Simulation summary

DFT-HSE06 gives orthorhombic SnPb₃Se₂Te₂ (Fmm2, no. 42) an E_form of -0.46 eV/atom.

DFT-r2SCAN gives monoclinic ordered MgAg₂SiSe₀.₅S₃.₅ (Pm, no. 6) an E_form of -0.77 eV/atom.

AM05 predicts that orthorhombic HfPt₅ (Cmmm, no. 65) has an E_form of -0.75 eV/atom.

DFT-HSE06 predicts that monoclinic FeIr₃Rh (Cm, no. 8) (remark: not the ground state) has an E_form of -0.15 eV/atom.

PET-OMAD-S+D3(BJ) (machine-learned potential) gives monoclinic RbNaTeBr₄Cl₂ (C2, no. 5) (remark: doubtful: it relaxed to a cell whose proportions differ from the given one's by over 8%) an E_form of -1.22 eV/atom.

r2SCAN+rVV10 predicts that tetragonal Ta₂Se (P4/nmm, no. 129) has an E_form of -0.53 eV/atom.

DFT-HSE06 gives tetragonal MoRh₂Al₃ (P4/mmm, no. 123) an E_form of -0.89 eV/atom.

MACE-MPA-0 (machine-learned potential) gives tetragonal ordered YSc₀.₅In₀.₅N₂ (P4/mmm, no. 123) an E_form of -1.23 eV/atom.

DFT (LDA) gives α-ZrSi an E_form of -1.03 eV/atom. When ZrSi (Pnma) is measured, the formation enthalpy is -37 kcal/mol (FeB type, 298 K).

MACE-MPA-0 (machine-learned potential) predicts that InGaSb2O8 (P-1) has an E_form of -1.72 eV/atom.

DFT-PBEsol gives monoclinic BaPbCdO₂Br₂ (Cm, no. 8) an E_form of -1.66 eV/atom.

DFT (LDA) gives monoclinic BaTe₃ (C2/m, no. 12) an E_form of -0.89 eV/atom.

DFT-HSE06 gives cubic MgNbRuNi (F-43m, no. 216) (remark: doubtful: it includes the strain energy of another functional's geometry) an E_form of -0.23 eV/atom.

SevenNet-l3i5 (machine-learned potential) predicts that monoclinic GaAl₄P₂N₃ (C2, no. 5) has an E_form of -0.78 eV/atom.

PET-OMat-S (machine-learned potential) predicts that tetragonal IrNiPb₄ (P4/mmm, no. 123) has an E_form of 0.15 eV/atom.

DFT-HSE06 predicts that tetragonal NbZrAg (I4mm, no. 107) (remark: doubtful: it includes the strain energy of another functional's geometry) has an E_form of 0.10 eV/atom.